Compound, Symmetry, Case, Theory, Result
Al₃Sr, "Cmcm, #63", (131) facet, DFT (r2SCAN), E_surf 0.86 J m⁻²
AgCuCdSiTe4, I-4, -, r2SCAN+rVV10, B0 52 GPa
BaCa4Ge2N6, C2/m, -, DFT (r2SCAN), shear modulus G 38 GPa; modulus of elasticity 99 GPa
RaTl₄Se₇, "Pmn2₁, #31", -, DFT (r2SCAN), magnetization M 0.00 Bohr magnetons per atom
InCd₂AsS₂, "Cmc2₁, #36", -, hybrid DFT (HSE06), calculated minimum direct energy gap 0.96 eV; theoretical density 4.99 g/cm3
Sn₂K₂O₃, "R32, #155", "wavelength: 580, thickness: 600, diameter: 10, bias: 0.5, gap: HSE06, bands: semilocal", "HSE06, with r2SCAN's spin-orbit correction", calculated band gap energy Eg of the photodiode material 1.56 eV
Bi₂SrNa₄, "I4₁/amd, #141", -, DFT (r2SCAN), calculated Kane energy parameter of the lowest vertical band-to-band transition 7.61 eV
RhGa5, I4/mcm, -, anisotropic Eliashberg theory in PBEsol, Tc obtained by solving the anisotropic Eliashberg equations 3.3 K